We ran PET-MAD-S 1.6 (machine-learned potential) on the point defect V$_{Zn}^{×}$ in BaMgPt$_2$Zn [I$\bar{4}$m2] (relative to the pure elements, supercell of 25 atoms) and found that its energy of formation is 1.6 eV.